tetragonal CuAl2 in I4/mcm, Ca diffusion via vacancies, Al-site substitutional–vacancy pair, vacancy also on the Al site / DFT (r2SCAN) / m_Ca, lowest-energy state: 0 μ_B / ΔV_rel (ground state): 2.6 Å^3 / d_min(Ca-Al) in the lowest-energy configuration: 2.92 Å / d_min(Ca-Cu) in the lowest-energy configuration: 3.20 Å